DFT results

hexagonal MgAuAs (space group No. 194) by revTPSS (remark: doubtful: it includes the strain energy of another functional's geometry) → E_f -0.22 eV atom⁻¹